Computed values

[DFT (PBEsol)] KMgScN2 (P-4m2): energy of formation = -0.86 eV/atom